Crystal & Space group & Case & lab value & Method & Remark & Result \\
\hline
CdTe₆Zn₅ & Cm & - & - & DFT (r2SCAN) & - & lattice constant a 22.74 Å; lattice constant b 4.359 Å; lattice constant c 7.186 Å; β of the conventional cell 90.04 ° \\
CuHf₂Si₄ & Cmcm & - & - & DFT (PBEsol) & - & lattice constant a 3.650 Å; lattice constant b 32.11 Å; lattice constant c 3.642 Å; density 8.292 g/cm³; mean distance to the nearest neighbour 2.531 Å; shortest distance between two atoms 2.381 Å \\
Au₈CuSn₂ & C2/m & - & - & DFT (r2SCAN) & - & lattice constant a 14.62 Å; lattice constant b 4.350 Å; lattice constant c 6.483 Å; density 15.12 g/cm³; mean distance to the nearest neighbour 2.742 Å; β of the conventional cell 90.55 ° \\
ordered Mg₀.₂₅Cd₀.₇₅S₀.₅Se₀.₅ & Cm & - & - & hybrid DFT (HSE06) & - & lattice constant a 7.311 Å; lattice constant b 4.220 Å; lattice constant c 13.97 Å; density 4.568 g/cm³; mean distance to the nearest neighbour 2.548 Å; mean distance from Mg to its 4 nearest neighbours 2.541 Å \\
Ge-III & - & Be_Ge (site 2 of 2), 1 out of 24 & - & DFT (PBEsol) & - & lattice constant a 5.922 Å; lattice constant c 6.748 Å; mean distance from the doped site to its 4 nearest neighbours 2.294 Å; change in volume per atom -2.881 % \\
As₃Ca₅ & P6₃/mcm & - & a = 8.43, c = 6.75 Å (Mn5Si3 type, X-ray diffraction) & DFT (r2SCAN) & - & lattice constant a 8.507 Å; lattice constant c 6.790 Å \\
MnPSr & P4/nmm & Re_Mn, 1 out of 8 & - & DFT (r2SCAN) & doubtful & lattice constant a 3.819 Å; lattice constant c 9.557 Å; mean distance from the doped site to its 4 nearest neighbours 2.362 Å; change in volume per atom 3.014 % \\
AgCdInSe3 & Cm & - & - & DFT (r2SCAN) & - & lattice constant a 14.29 Å; lattice constant b 4.289 Å; lattice constant c 6.157 Å \\
AlFeMgO₄ & Imma & - & - & DFT (r2SCAN) & - & lattice constant a 5.764 Å; lattice constant b 5.809 Å; lattice constant c 8.231 Å \\
IrNb₃ & Pm-3n & Pt_Ir, doped with 25% platinum & - & DFT (r2SCAN) & - & lattice constant a 5.155 Å; mean distance from the doped site to its 12 nearest neighbours 2.899 Å; change in volume per atom 0.387 % \\
BaSe2S & P-421m & Rb substituting for Ba, 1 in 8 & - & DFT (r2SCAN) & - & lattice constant a 7.224 Å; lattice constant c 4.365 Å; mean distance from the doped site to its 12 nearest neighbours 3.575 Å; change in volume per atom 1.141 % \\
Sr3CaIrO6 & R-3c & F substituting for O, 1 in 24 & - & DFT (r2SCAN) & - & lattice constant a 9.752 Å; lattice constant c 11.48 Å; mean distance from the doped site to its nearest neighbour 2.179 Å; change in volume per atom 0.154 % \\
P₂ScTi₂Zr & I4mm & As_P (next to 4 Sc, 4 Ti and 1 Zr), 1 out of 10 & - & DFT (r2SCAN) & - & lattice constant a 3.715 Å; lattice constant c 14.47 Å; mean distance from the doped site to its 9 nearest neighbours 2.726 Å; change in volume per atom 0.715 % \\
Al₅Co₂Ti & I4/mmm & Ru_Co, 1 out of 8 & - & DFT (r2SCAN) & - & lattice constant a 3.907 Å; lattice constant c 14.37 Å; mean distance from the doped site to its 12 nearest neighbours 2.597 Å; change in volume per atom 1.438 % \\
Ga2Al3As2Sb3 & R3m & In substituting for Al (next to 3 As and 1 Sb), 1 in 12 & - & DFT (r2SCAN) & - & lattice constant a 4.240 Å; lattice constant c 51.87 Å; mean distance from the doped site to its 4 nearest neighbours 2.705 Å; change in volume per atom 0.986 % \\
CaCl2 & P42/mnm & In substituting for Ca, 1 in 8 & - & DFT (r2SCAN) & - & lattice constant a 6.410 Å; lattice constant c 4.172 Å; mean distance from the doped site to its 6 nearest neighbours 2.763 Å; change in volume per atom 0.354 % \\
N₃Nb₂Ta & P2₁/m & H_N (next to 2 Nb and 4 Ta), 1 out of 12 & - & DFT (r2SCAN) & - & lattice constant a 2.976 Å; lattice constant b 5.529 Å; lattice constant c 7.896 Å; mean distance from the doped site to its 6 nearest neighbours 2.205 Å; change in volume per atom -0.165 % \\
spinel Mg₂O₄V & - & Ir_Mg, 1 out of 8 & - & DFT (PBEsol) & - & lattice constant a 8.353 Å; mean distance from the doped site to its 6 nearest neighbours 2.064 Å; change in volume per atom 0.912 % \\
Ge₂Na₂O₇Zr & P-1 & F_O (site 4 of 7), 1 out of 14 & - & hybrid DFT (HSE06) & - & lattice constant a 5.617 Å; lattice constant b 6.712 Å; lattice constant c 9.387 Å; mean distance from the doped site to its nearest neighbour 2.124 Å; change in volume per atom 2.824 % \\
AlGa₃In₃Sb₇ & Cm & Sn_In (site 2 of 3), 1 out of 9 & - & DFT (r2SCAN) & - & lattice constant a 14.83 Å; lattice constant b 4.488 Å; lattice constant c 13.45 Å \\
Ir₃S₂ & R32 & - & - & DFT (r2SCAN) & - & lattice constant a 5.988 Å; lattice constant c 7.736 Å; density 13.29 g/cm³; mean distance to the nearest neighbour 2.329 Å; mean distance from S to its 6 nearest neighbours 2.411 Å \\
Ta2Ru3Co3 & P-4m2 & Ir substituting for Co (next to 4 Co, 4 Ru and 4 Ta), 1 in 12 & - & DFT (r2SCAN) & - & lattice constant a 3.772 Å; lattice constant c 7.480 Å; mean distance from the doped site to its 12 nearest neighbours 2.672 Å; change in volume per atom 1.037 % \\
fluorite-type PtSn₂ & - & Pd_Sn, 1 out of 16 & - & DFT (r2SCAN) & - & lattice constant a 6.441 Å; mean distance from the doped site to its 4 nearest neighbours 2.893 Å; change in volume per atom -2.039 % \\
AlCLaY₂ & P4/mmm & - & - & DFT (r2SCAN) & - & lattice constant a 4.934 Å; lattice constant c 5.169 Å \\
ordered In₀.₈Ga₀.₂P₀.₂As₀.₈ & Cm & - & - & DFT (r2SCAN) & - & lattice constant a 13.99 Å; lattice constant b 4.227 Å; lattice constant c 10.36 Å; β of the conventional cell 119.4 ° \\
C₂HfTa & R-3m & - & - & DFT (r2SCAN) & - & lattice constant a 3.208 Å; lattice constant c 15.78 Å \\
Cu₅Rh₂ & P-1 & - & - & DFT (r2SCAN) & - & lattice constant a 4.456 Å; lattice constant b 6.142 Å; lattice constant c 6.738 Å \\
Cd₂S₇Zn₅ & R3m & I_S (site 5 of 7), 1 out of 21 & - & DFT (r2SCAN) & - & lattice constant a 3.937 Å; lattice constant c 68.36 Å; mean distance from the doped site to its 4 nearest neighbours 2.810 Å; change in volume per atom 3.401 % \\
Cl₂PdSe₆ & P2₁/c & Te_Cl, doped with 12.5% tellurium & - & r2SCAN+D3(BJ) & - & lattice constant a 4.296 Å; lattice constant b 8.533 Å; lattice constant c 13.01 Å; mean distance from the doped site to its nearest neighbour 2.574 Å; change in volume per atom 0.746 % \\
AsBa₂OPZn₂ & Cm & Hg_Zn (site 2 of 2), 1 out of 8 & - & DFT (r2SCAN) & - & lattice constant a 12.28 Å; lattice constant b 4.094 Å; lattice constant c 7.453 Å; mean distance from the doped site to its nearest neighbour 2.546 Å; change in volume per atom 1.950 % \\
YCu2BiO2Se2 & P4mm & Ti substituting for Y, 1 in 4 & - & DFT (r2SCAN) & - & lattice constant a 3.861 Å; lattice constant c 8.892 Å; mean distance from the doped site to its 4 nearest neighbours 1.999 Å; change in volume per atom -1.359 % \\
PdNi2Si2 & P4/mbm & - & - & DFT (r2SCAN) & - & lattice constant a 6.544 Å; lattice constant c 2.777 Å; density 7.819 g/cm³; mean distance to the nearest neighbour 2.380 Å; mean distance from Ni to its 13 nearest neighbours 2.605 Å \\